Calculated properties

Calculations on intermetallic CoPt2 in I4/mmm with DFT (r2SCAN) yield a maximum magnetic moment on an individual atom of 2.26 μB, a magnetisation μ_0M of 0.76 T, a modulus of the electron spin polarization P(E_F) of 45 % and a ferromagnetic stabilization energy relative to the lowest competing magnetic order of 39 meV per magnetic atom.